Calculated properties

Formula; Case; Method; Remark; Nuclear quadrupole interaction constant C_Q(¹¹⁵In) [MHz]; Electric-field-gradient (EFG) asymmetry η
low-density amorphous InGaZnO₄ (5.24 g/cm³); "In atom (bonded to 6 O; 3.08 Å from the defect) at interstitial H (charge -1; as H on metal; nearest metals Zn at 1.6 Å, Zn at 1.7 Å, Ga at 2.7 Å, Zn at 3.1 Å and In at 3.1 Å)"; r2SCAN meta-GGA; "such values missed their lab check, which had only other elements; a learned potential made the glass; usually not the lowest form at this charge"; 103; 0.46